First-principles data

Calculations on an O atom (bonded to 2 In, 1 Ga and 1 Zn; 3.27 Å from the defect) at an O vacancy (charge +2; the missing O was bonded to 1 In, 1 Ga and 1 Zn; nearest metals Zn at 1.7 Å, In at 2.3 Å, Ga at 2.3 Å, Ga at 3.3 Å and Zn at 3.5 Å) in low-density a-InGaZnO4 model with ρ = 4.75 g·cm⁻³ with LAK on r2SCAN geometries (remark: such values missed their lab check; a learned potential made the glass; the sign means little, as η is near 1) yield a ¹⁷O quadrupole coupling constant (C_Q) of 2.45 MHz.